DFT results

Q: What does LDA give for ordered OsSi0.5Ge0.5 in P2_1, No. 4 (remark: doubtful: it includes the strain energy of another functional's geometry)?
A: The energy of mixing from OsGe and OsSi in the P213 structure is 11.93 meV/atom.